Computed values

- Sn2GeSiO8 (I-4): DFT-LDA (remark: doubtful) directional harmonic mean hole mass ⟨1/m_h*⟩⁻¹ 6.475 m_e
- AlSb (F-43m), -3% uniaxial strain along [111], other dimensions held: HSE06@PBE calculated band gap E_g 1.47 eV [expt.: unstrained AlSb (F-43m): band gap = 1.58 eV (indirect)]
- Fe₂Ni₃ (P3̄m1): PET-OMat-S (machine-learned potential) lowest Γ-point phonon frequency excluding acoustic modes (imaginary reported as negative) -37.61 cm⁻¹
- Ag₅Pb₂O₆ (P3̄1m), -1.5% biaxial strain in the (11-20) plane: DFT (PBE) perpendicular strain ε_⊥ along the (112̄0) normal 1.940 %
- zinc blende gallium(III) phosphide (F4̄3m), -1% uniaxial strain along [110]: DFT-LDA directional harmonic mean hole mass ⟨1/m_h*⟩⁻¹ 0.226 m_e, strain-induced change in total energy 0.896 meV atom⁻¹, longitudinal stress in uniaxial tension (+) or compression (−) -1.452 GPa [expt.: unstrained GaP (F-43m): hole mass = 0.67 m_e (300 K)]
- Hf2N (P42/mnm), -2.4% biaxial strain in the (110) plane: DFT (PBEsol) mean density of states in a window of roughly ±0.2 eV centred on E_F 0.408 states/eV per atom, strain-induced change in total energy 26.49 meV atom⁻¹, average in-plane normal stress (+ tensile, − compressive) -12.28 GPa
- WTa3Se4Te4 (P3m1), +1% uniaxial strain along [0001]: DFT-LDA calculated band gap E_g 0.00 eV
- ordered In₀.₅Ga₀.₅Se₀.₅Te₀.₅ (P6̄m2): PBE+D3(BJ) (remark: doubtful) stiffness matrix element C44 9.60 GPa, Poisson's ratio (Voigt–Reuss–Hill average) 0.274
- Cu₂Ag₅In₃ (Pm): DFT (PBE) mean density of states in a window of roughly ±0.2 eV centred on E_F 0.335 states/eV per atom
- willemite-II silicon nitride (I4̄3d), -1% biaxial strain in the (111) plane: DFT (PBE) (remark: doubtful) average electron effective mass 0.73 m_e [expt.: Si3N4 (amorphous): electron mass = 0.5 m_e (film, approximate value)]
- B2 PdCu, at 3 GPa: DFT (PBEsol) unit-cell edge length a 2.947 angstrom, density ρ 11.03 g/cm3, ⟨d_NN⟩ 2.552 angstrom, minimum distance from Cu to its nearest neighbors 2.552 angstrom, distance from copper to the furthest atom in its first coordination sphere 2.552 angstrom, dilatation ΔV/V -1.541 % [expt.: PdCu (CsCl type, Pm-3m) at ambient pressure: a = 2.99 Å]
- ordered Ge₀.₇₅Si₀.₂₅ (C2/m), +3% uniaxial strain along [001], other dimensions held: r2SCAN meta-GGA strain-induced change in total energy 9.703 meV atom⁻¹, longitudinal stress in uniaxial tension (+) or compression (−) 4.573 GPa
- Pb₃HfZr₂O₉ (Cmmm): DFT (PBE) (remark: doubtful: it includes the strain energy of another functional's geometry) enthalpy of formation -2.49 eV per atom
- ordered TiSe₀.₅Te₁.₅ (P2₁/m), on the lattice of Mo2SeTe3: r2SCAN+D3(BJ) mean density of states in a window of roughly ±0.4 eV centred on E_F 0.463 states/eV per atom
- MnCoPdPt (Pmm2): r2SCAN meta-GGA (remark: not the ground state) magnetization M 1.70 μB per atom
- heptascandium decachloride (Sc₇Cl₁₀) (C2/m): r2SCAN meta-GGA calculated band gap E_g 0.00 eV
- Ga₃As₂Bi (I4̄m2): r2SCAN meta-GGA stiffness matrix element C44 43.91 GPa, Poisson's ratio (Voigt–Reuss–Hill average) 0.246, longitudinal wave speed c_L in a polycrystal 4.188 km/s, transverse elastic wave velocity in the polycrystal 2.429 km/s, Debye temperature from elastic constants 272.3 K
- BiTiO₃ (Pm3̄m): PET-OMat-S (machine-learned potential) lowest Γ-point phonon frequency excluding acoustic modes (imaginary reported as negative) -86.07 cm⁻¹
- GaAlN2 (R3m), +3% biaxial strain in the (11-20) plane, other dimensions held: PET-MAD-S 1.6 (machine-learned potential) strain-induced change in total energy 28.69 meV atom⁻¹, average in-plane normal stress (+ tensile, − compressive) 13.27 GPa
- SnBi (Fm-3m): optB86b-vdW K_0 50 GPa
- vanadium digermanide (VGe₂) (I4/mmm), at 3 GPa: DFT (PBEsol) unit-cell edge length a 3.222 angstrom, unit-cell edge length c 8.132 angstrom, density ρ 7.721 g/cm3, ⟨d_NN⟩ 2.624 angstrom, ⟨d_NN⟩ (V site, 10-fold coordination) 2.654 angstrom
- Mg₅ZnO₆ (P2/m), +0.75% shear strain between [001] and [100]: rigid-ion Morse (force field) strain-induced change in total energy 0.165 meV atom⁻¹, τ_shear 0.743 GPa
- ZnHfO₃ (R3c): SCAN (remark: doubtful) directional harmonic mean hole mass ⟨1/m_h*⟩⁻¹ 2.861 m_e
- ordered Sn₀.₂Ge₀.₈S₀.₂Te₀.₈ (R3m), +2.4% biaxial strain in the (0001) plane: DFT-LDA calculated band gap E_g 0.57 eV
- ordered MoS₁.₂₅Se₀.₇₅ (P3m1), -1% biaxial strain in the (0001) plane: rev-vdW-DF2 unit-cell edge length a 3.184 angstrom, unit-cell edge length c 25.28 angstrom, density ρ 5.841 g/cm3, ⟨d_NN⟩ 2.437 angstrom, minimum distance from Mo to its nearest neighbors 2.405 angstrom, distance from molybdenum to the furthest atom in its first coordination sphere 2.525 angstrom
- V₂W₂CN₃ (Pmm2), -1% biaxial strain in the (001) plane: DFT (PBEsol) distance from tungsten to the furthest atom in its first coordination sphere 2.160 angstrom, perpendicular strain ε_⊥ along the (001) normal 0.581 %
- triiron boride (Fe₃B) (Cmcm): PET-OMat-S (machine-learned potential) mean atomic volume 9.7 Å³/atom
- PFeO₃ (P4mm), at 5 GPa: DFT (PBE) mean density of states in a window of roughly ±0.2 eV centred on E_F 0.319 states/eV per atom, spin polarisation in the vicinity of the Fermi level -19.08 %, maximum atom-resolved spin moment 3.765 μ_B
- PdNi₃Ge₄ (Pm): PET-OMat-S (machine-learned potential) (remark: without LO-TO splitting) highest Γ-point phonon frequency 263 cm⁻¹
- ordered NiSi₀.₂₅Ge₀.₇₅ (Cm), -2.4% uniaxial strain along [100], other dimensions held: DFT (PBEsol) mean density of states in a window of roughly ±0.2 eV centred on E_F 0.368 states/eV per atom, strain-induced change in total energy 5.565 meV atom⁻¹, longitudinal stress in uniaxial tension (+) or compression (−) -5.969 GPa
- AuSe₂NbO₇ (Cmcm), on the lattice of AgSe2NbO7: r2SCAN+D3(BJ) ⟨d_NN⟩ 1.818 angstrom, ⟨d_NN⟩ (Au site, 4-fold coordination) 2.401 angstrom
- TiNiSi4 (F222), at 20 GPa: DFT (PBE) mean density of states in a window of roughly ±0.2 eV centred on E_F 0.544 states/eV per atom